Simulation summary

formula  symmetry  system  method  remark  result
Al2PSb  No. 26  ε_[001] = -1.2%, uniaxial  r2SCAN  -  maximum distance from P to its first-shell neighbors 2.419 angstrom; average lateral strain 0.234 %
SrRhP  No. 194  -  PBEsol  doubtful  out-of-plane (c-axis) ρλ product 80.02 10⁻¹⁶ Ω m²
Rb2NaLiBr4  No. 99  -  rSCAN  doubtful: it includes the strain energy of another functional's geometry  ΔE_mix vs. P4/nmm RbLiBr2 and P4/nmm RbNaBr2 4.102 meV per atom
Mg2Co3As  No. 166  -  SevenNet-0 (machine-learned potential)  -  atomic volume 14 Å3/atom
Zr4S2Se5Te  P3m1  -  optB88-vdW  -  atomic volume 26 Å3/atom
LaLiZn2Al  No. 44  -  r2SCAN  -  atomic volume 20 Å3/atom
chalcopyrite ZnSnN2  -  biaxially strained by +1% in the (001) plane, cell otherwise fixed  PBEsol  without LO-TO splitting  highest Γ-point phonon frequency 625 cm⁻¹
Mo  Im-3m  +1.6% biaxial strain in the (111) plane  HSE06  -  DOS near EF (about ±0.2 eV) 0.449 states/eV per atom; ⟨vF⟩ 9.499 10⁵ m/s
CoB  No. 194  -  mBEEF  -  DOS near EF (about ±0.2 eV) 0.174 states/eV per atom; ⟨vF⟩ 5.581 10⁵ m/s
MgCd3O4  No. 47  -  PBEsol  -  lowest zone-center optical phonon frequency (negative if imaginary) 83.48 cm⁻¹
Cs2PbBr2ClI  No. 107  -  LDA  doubtful: it includes the strain energy of another functional's geometry  ΔE_mix vs. I4mm Cs2PbBr3I and I4mm Cs2PbCl3I 16.07 meV per atom
SrAg2Y  No. 225  -  PBEsol  -  lowest zone-center optical phonon frequency (negative if imaginary) 61.74 cm⁻¹; electronic mean free path ℓ at 300 K 6.306 nm